First-principles data

When a neutral N vacancy (next to 2 Ge and 1 Si) in Ge3Si3N8 [P-6] (28-atom cell, from the pure elements) is calculated with PET-MAD-S 1.6+D3(BJ) (machine-learned potential), the defect formation energy is 3.50 eV. We ran GGA-PBE on the (101) surface of HfO2 [P42/nmc] (8.8 Å film) (remark: doubtful: it includes the strain energy of another functional's geometry) and found that its specific surface energy is 1.02 J/m². When a (010)-oriented surface of AlGaScN3 [Imm2] (film 8.8 angstroms in thickness) is calculated with HSE, the E_vac − E_CBM is 1.92 eV. When a (001)-oriented surface of PdNbSi [Pnma] (film 11.2 angstroms in thickness) is calculated with PET-OMAD-S (machine-learned potential), the specific surface energy is 2.33 J/m². We ran GGA-PBE on a sheet of SnSSe and found that its ionization potential is 6.21 eV. When the (100) surface of Pd2GeSi [P21] (4.9 Å film) is calculated with GGA-PBEsol, the average nearest-neighbor distance ⟨d_NN⟩ is 2.462 Å, the geometric slab thickness excluding atomic radii is 3.349 Å and the minimum interatomic distance is 2.403 Å. We ran GGA-PBE on MgSnPb3Se3Te2 [Cm] and found that its calculated density is 6.883 g/cm³, its average nearest-neighbor distance ⟨d_NN⟩ is 2.921 Å, its unit-cell edge length a is 13.79 Å, its lattice constant b is 6.295 Å, its unit-cell parameter c is 9.813 Å and its angle β between the conventional lattice vectors a and c is 134.6 °. We ran SevenNet-0 (machine-learned potential) on a neutral missing phosphorus atom (site 2 of 4) in Mo4WTaP6 [Pmm2] (pure-element reservoirs, 24-atom supercell) and found that its defect formation energy is 2.28 eV. When a neutral missing sulfur atom in SnPbSSe [R3m] (28-atom supercell) is calculated with GGA-PBE, the calculated E_gap (HOMO-LUMO) is 0.190 eV and the calculated width of the largest electronic gap close to E_F is 0.201 eV. We ran DFT-LDA on zinc on the boron site in a sheet of AlBN2 (1 in every 8 substituted) (remark: doubtful) and found that its substitution energy E_sub is 3.75 eV. When inverse perovskite lithium barium fluoride is calculated with r²SCAN, the calculated width of the largest electronic gap close to E_F is 7.399 eV and the calculated E_gap (HOMO-LUMO) is 7.399 eV. When it is measured, the band gap is 9.8 eV. When AlYN2 [R3m] is calculated with GGA-PBE, the average volume per atom is 14.4 Å^3/atom.